Computed values

Task: estimate the GGA-PBEsol result for Ca<sub>3</sub>As<sub>2</sub>P in P-62m.
Answer: DOS within ~0.4 eV of E<sub>F</sub> 0.114 states/eV per atom, G<sub>H</sub> 33.09 GPa, VRH Young's modulus 82.18 GPa, C<sub>11</sub> 96.09 GPa, C<sub>12</sub> 37.56 GPa and C<sub>13</sub> 26.92 GPa

Task: estimate the r2SCAN+SOC result for MgZr<sub>3</sub> in Fmmm.
Answer: DOS within ~0.4 eV of E<sub>F</sub> 0.947 states/eV per atom